Computed values

## the gas-phase reaction MoOF4 + Si(OH)(CH3)(OSiH3)2 → MoO(OSi(CH3)(OSiH3)2)F3 + HF, second reactant: a molecular model of a silanol beside a methyl; surface modeled: a low-k organosilicate
ωB97X-D3(BJ) results
remark: the new group bends back onto the metal, which a surface may not allow
interatomic distance R(Mo-O) of the newly created bond in the first product: 1.86 Å
MBO of the newly formed Mo–O bond in product 1: 1.01
Hirshfeld stockholder charge on the first product's molybdenum atom: 1.05 e

## N dopant at the O site of amorphous Ga-Zn-O with cation ratio Ga:Zn = 1:2, O site originally coordinated by four Zn atoms at 1.90, 1.92, 1.95 and 2.04 Å
HISS results
remark: a learned potential made the glass; not checked against measurements, and a related check on crystals missed; one site in one model
(-/+) charge transition level below the CBM: 1.75 eV
(-/+) charge transition level above the VBM: 2.07 eV

## bixbyite indium(III) oxide, interstitial helium diffusion, path: the lowest for long-range travel, charge 0
DFT-HSE06 results
remark: not checked against measurements
diffusion barrier: 0.94 eV
activation volume for migration (positive when the barrier increases with pressure): 2.5 Å^3
minimum ∂E_m/∂ε_biax over orientations, (001) plane, tensile strain positive: -40 meV/%
strain derivative of the migration barrier for biaxial strain in the (001) plane (tensile positive), maximum over orientations: -13 meV/%
(∂E_m/∂ε)_min over orientations, uniaxial stress along [110], tension positive: -36 meV/%
maximum strain derivative of the migration barrier over orientations, uniaxial stress along [110] (tensile strain positive): 17 meV/%

## amorphous Zn2SiO4 with one added Al atom, E_F − E_VBM = E_g/2
r2SCAN+rVV10 on r2SCAN geometries results
remark: not checked against measurements; a learned potential made the glass
minimum-energy charge state q: 3 e

## gas-phase oxygen transfer Ru(tmm)(CO)2 + N2O → RuO(tmm)(CO)2 + N2, tmm: trimethylenemethane
ωB97X-D3(BJ) results
activation entropy at 298 K and 1 bar relative to the separated reactants on the singlet surface: -127.3 J/(mol K)
ZPE(TS) − ΣZPE(isolated reactants) for the singlet path: -8.3 kJ mol⁻¹

## gaseous HfF4(NHMe2)⁻, doublet, anion of: (dimethylamine)tetrafluorohafnium
ωB97X-D3(BJ) results
remark: the ion is at best metastable
largest angle subtended at Hf by F and N: 173 deg

## a-InGaZnO (In:Ga:Zn = 2:1:1), In atom (bonded to 5 O; 2.65 Å from the defect) at an O vacancy holding one H (charge +1; as H on metal; the missing O was bonded to 3 In and 1 Zn; nearest metals Zn at 1.9 Å, In at 2.1 Å, In at 2.5 Å, In at 2.6 Å and Zn at 3.5 Å)
DFT-r2SCAN results
remark: not checked against measurements; a learned potential made the glass; without the cell's charged background, about 0.2 eV higher per unit of positive charge; with the core hole its sign may differ
initial-state chemical shift of the In 1s binding energy from its mean in the defect-free film: 0.34 eV
initial-state contribution to the In 1s binding energy shift, referenced to the same atom with no defect present: 0.29 eV

## monoclinic (P21/c) HfO2 with Y on 12.5% of the cation sites, Si on 6.25% of the cation sites and compensating vacancies on 3.12% of the O sites, stress-free, one quasi-random Hf26Y4Si2O62 cell
DFT-PBEsol results
remark: not checked against measurements
smallest pseudocubic lattice constant: 5.182 Å
intermediate-length cell edge in the pseudocubic setting: 5.191 Å
largest of the three pseudocubic cell lengths: 5.276 Å

## gas-phase EI fragmentation SrH2 + e⁻ → [SrH]⁺ + H + 2e⁻
ωB97M-V//ωB97X-D3(BJ) results
remark: not checked against measurements
thermochemical reaction threshold ΔE(0 K): 7.70 eV

## a-InGaZnO (In:Ga:Zn = 3:1:2), O atom (bonded to 2 In and 2 Ga at 1.87 to 2.42 Å), undefected host, quenched structure no. 7
HSE06 on r2SCAN geometries results
remark: such values missed their lab check; a learned potential made the glass; the sign means little, as η is near 1
C_Q(¹⁷O): -2.41 MHz

## the gas-phase protolysis BBr3 + HCl → BBr2Cl + HBr
ωB97X-D3(BJ) results
activation entropy at 298 K and 1 bar relative to the separated reactants on the singlet surface: -135.6 J/(mol K)
ZPE(TS) − ΣZPE(isolated reactants) for the singlet path: -4.0 kJ mol⁻¹

## short-circuited WN(0001)/Hf0.5Zr0.5O2(111)/WN(0001) capacitor with a polar Pca2_1 film and N-terminated electrodes, 6 cation planes thick, ordered alloy, NiAs-type WN strained to fit the film, abrupt single-domain model, polarization counted from cubic fluorite, at the interface that the polarization points toward
r2SCAN+rVV10 results
remark: not checked against measurements; an electrode reconstructed
surface density of contacts between the film's Hf and the electrode's W: 8.8 per nm²
closest Hf(film)···W(electrode) contact: 3.64 Å
mean contact distance d(Hf_film–W_electrode): 3.71 Å

## iridium complex Ir(cyclo-C(CHCH3)CHCHCHCH)(CO)2 adsorbed on the (111) face of Ir
optB88-vdW//rev-vdW-DF2 results
remark: the same calculation in rev-vdW-DF2 missed its lab check
formation energy relative to Ir(s), CH4(g), H2O(g) and H2(g): 7.56 eV

## a-SiO2 slab with 4.1 surface OH per nm², reaction O-H* + HfCl4 → O-HfCl3* + HCl at a full inhibitor layer of 2,2,6,6-tetramethyl-3,5-heptanedione (enol) (bound by Hthd + OH* → C11H19O2* + H2O; 1.4 per nm²), less one molecule per cell,, 1.45 nm² slab cell, gas phase at 10 Pa
transition-state theory on r2SCAN+rVV10 results
remark: not checked against measurements; one patch of a glass that a learned potential made; the slab has a lower form; with estimated vibrations
k_B T² d ln k/dT for the reaction from the adsorbed state at 250 °C: 0.47 eV
log10(ν / s⁻¹) of the reaction out of the adsorbed state at 250 °C: 13.1
log10 of the forward rate constant from the adsorbed state (s⁻¹) at 250 °C: 8.5
log10(k_rev/s⁻¹) at 250 °C: 12.8
Arrhenius desorption energy E_des of the gaseous product, T = 250 °C: 0.30 eV
log10(ν_des / s⁻¹) of the gaseous product at 250 °C: 15.6

## boron at a Σ3 (112)[1-10] symmetrical tilt grain boundary in face-centered cubic rhodium, interstitial occupancy, solute areal density of 1.41×10¹⁴ cm⁻²
PBEsol + Landauer transport results
remark: the same calculation in r2SCAN missed its lab check on pure metals' clean boundaries; may not be converged
ΔRA relative to the clean boundary: -0.009 fΩ m²
specific resistance (resistance × area): 0.376 fΩ m²
mean electron reflectivity: 46.3 %
specific Landauer conductance (per unit area): 1.232 ×10¹⁵ S/m²

## Nb at the Mo/SiO2 coincidence phase boundary, (110) plane of Mo against the O-terminated (0001) plane of α-quartz SiO2, area per solute 1.19 nm², supercell with 17:6 surface cells, rotation angle 4.7°, in-plane strains in SiO2 of -0.9% and -4.3%
RPBE results
remark: not checked against measurements; an idealized interface, with no sites tried inside the SiO2; the partner has distorted
segregation energy at the most stable site, relative to a substitutional site in bulk Mo (negative = favorable segregation): -0.62 eV

## Ba:HfO2 in the non-polar Pbcn phase, with Ba on 6.25% of cation sites and compensating V_O on 3.12% of O sites, cell and ions relaxed to zero stress, single Hf30Ba2O62 SQS cell
r2SCAN+rVV10 results
mean net Bader charge of Ba: 1.56 e
mean net Bader charge of Hf: 2.72 e
mean net Bader charge of O: -1.37 e

## amorphous InZnO_x (In/Zn = 1/5), In atom (bonded to 5 O at 2.08 to 2.25 Å), undefected host, quenched structure no. 1
r2SCAN with semicore states results
remark: such values missed their lab check, which had only other elements; a learned potential made the glass
¹¹⁵In NMR quadrupolar coupling parameter C_Q: -184 MHz

## gaseous AsF2Br⁺, doublet, cation of: bromodifluoroarsine
ωB97X-D3(BJ) results
zero-point vibrational energy: 0.158 eV

## polar orthorhombic (Pca21) Hf0.5Zr0.5O2 with Sm on 12.5% of the cation sites and compensating vacancies on 3.12% of the O sites, stress-free, one quasi-random Hf14Zr14Sm4O62 cell, single domain, axis 1 the long one and 3 along the polarization as counted from fluorite
DFT (LDA) results
remark: not checked against measurements; the polar phase is strongly distorted; functionals disagree widely
piezoelectric tensor element e33: 0.92 C m⁻²

## m-hafnia, lithium interstitial defect (Li_{i}), charge 0, spin 1/2, about C1 symmetry, nucleus: Hf with 7 O at 2.05 to 2.26 Å and 1 Li at 2.43 Å, with the most spin
r2SCAN on HSE06 geometries results
remark: hardly checked against measurements for such a metal; this charge is never the stable one; the orbital term is left out, and may be large; the isotropic part lacks core polarization
isotropic hyperfine coupling constant of ¹⁷⁷Hf: -13.8 MHz
dipolar ¹⁷⁷Hf hyperfine coupling constant T (A∥ = a_iso + 2T): 6.20 MHz

## Al2SiO5 in non-crystalline form, reaction Si-O + NH3 → Si-NH2 + H-O of one molecule with one Si-O bond, at one 1.66 Å bond picked as typical, with the attacked Si bonded to 4 O, and the leaving O to 1 Si and 2 Al at angles of 106° and 116° to the bond, before the molecule comes
r2SCAN+rVV10 results
remark: a learned potential made the glass
QTAIM charge of the attacked Si center: 3.22 e
leaving O Bader charge: -1.66 e

## otherwise bare Si0.75Ge0.25(001)-2×1 surface, biaxially strained by −1.0% to match the in-plane lattice of Si, reaction Cl* + H* → HCl(g) (recombinative desorption) at the two atoms of one dimer (Ge-Cl and Ge-H), surface cell area 2.36 nm²
RPBE//r2SCAN+rVV10 results
remark: not checked against measurements; one random arrangement of the alloy
E_rxn to fully separated products: 1.28 eV
energy of reaction to the adsorbed products (desorption not included): 1.30 eV
energy cost of desorbing the gaseous product from the surface: -0.02 eV

## OH-terminated m-ZrO2(-111) (4.5 bridging OH nm⁻²), C atom (bonded to 3 H and C; one of 2 alike) of intact adsorbed iPrOH, 0.75 nm⁻² coverage
HSE06 ΔSCF on r2SCAN+rVV10 geometries results
remark: its lab check passed, but had no case like this; a bond of the surface opens
C 1s BE (vs. E_vac of the adsorbate-free surface, one-point calibration to experiment): 289.87 eV